Simulation summary

* CsNbO$_3$ (Pm-3m, no. 221): r2SCAN+rVV10 density 6.55 g/cm³, energy above competing phases 207 meV/atom, cohesive energy 5.79 eV/atom
* TiMoC2 (P63/mmc): r2SCAN meta-GGA density 6.91 g/cm³, cohesive energy 7.01 eV/atom, states at Fermi level 0.08 per eV per atom
* 2H-AgCoO2 (P63/mmc): r2SCAN+U density 7.57 g/cm³, energy above competing phases -85 meV/atom
* Ba5As4 (Cmce): r2SCAN+rVV10 density 5.28 g/cm³, energy above competing phases -40 meV/atom, cohesive energy 3.97 eV/atom
* C$_2$CrSc (P6$_3$/mmc, no. 194): r2SCAN meta-GGA density 4.83 g/cm³, energy above competing phases 1 meV/atom, cohesive energy 6.07 eV/atom, states at Fermi level 0.37 per eV per atom
* B$_3$CoMo$_3$ (Cmcm, no. 63): r2SCAN meta-GGA density 8.84 g/cm³, cohesive energy 6.23 eV/atom, states at Fermi level 0.458 per eV per atom
* B$_2$HgO$_6$Ti (R-3, no. 148): r2SCAN+D4 density 5.87 g/cm³, energy above competing phases 12 meV/atom
* In$_4$Rb (I4/mmm, no. 139): r2SCAN meta-GGA density 5.84 g/cm³, energy above competing phases -30 meV/atom, cohesive energy 2.31 eV/atom, states at Fermi level 0.28 per eV per atom
* ordered Sr$_{0.5}$Ca$_{0.5}$Ir$_2$ (F-43m, no. 216): r2SCAN meta-GGA density 13.49 g/cm³, cohesive energy 5.80 eV/atom, states at Fermi level 0.61 per eV per atom
* KLiO$_6$P$_2$ (P2$_1$/c, no. 14): r2SCAN+rVV10 density 2.51 g/cm³, energy above competing phases 8 meV/atom, cohesive energy 5.16 eV/atom
* AgBiS$_2$ (P4/nmm, no. 129): r2SCAN meta-GGA density 6.41 g/cm³, energy above competing phases 104 meV/atom, cohesive energy 2.98 eV/atom; vs experimental value: AgBiS2 (room-temperature phase, hexagonal, P-3m1): density 6.94 g/cm³ (298 K, X-ray)
* BaLi$_7$Zn$_4$ (P-3m1, no. 164): r2SCAN meta-GGA density 3.07 g/cm³, cohesive energy 1.67 eV/atom, states at Fermi level 0.423 per eV per atom
* BClH$_4$Tl$_2$ (R3m, no. 160): vdW-DF-cx density 5.46 g/cm³, energy above competing phases 46 meV/atom
* Ta2O5 (I-4): DFT (PBEsol) density 7.67 g/cm³; vs experimental value: Ta2O5 (orthorhombic): density 8 g/cm³
* PbSbTe (P-3m1, no. 164): r2SCAN meta-GGA density 6.96 g/cm³, cohesive energy 2.77 eV/atom, states at Fermi level 0.039 per eV per atom
* InTeTl (P-3m1, no. 164): DFT (PBEsol) density 7.79 g/cm³, states at Fermi level 0.25 per eV per atom